Computed values

amorphous HfO2 with 6.7 OH per nm², then with OH replaced by F at 6.7 per nm², recoil ejection of HfF from the surface, Hf at z_top − 3.49 Å (z_top = highest atom), HfF kicked as one unit along the outward normal with its shared ligands, bonded to the surface via 4 Hf-O, 2 Hf-F and 1 F-Hf, A = 1.19 nm², T = 0 K, 25.7 eV recoil, single trajectory, fragment = kicked atoms + ligands that went with them − any that came off by r2SCAN molecular dynamics (remark: a learned potential made the glass) -> height gained by the departing fragment at t = 10.27 fs 0.51 Å, height gained by the departing fragment at t = 21.75 fs 1.03 Å, height gained by the departing fragment at t = 34.23 fs 1.54 Å, height gained by the departing fragment at t = 47.89 fs 2.04 Å, height gained by the departing fragment at t = 61.44 fs 2.50 Å, height gained by the departing fragment at t = 78.47 fs 3.01 Å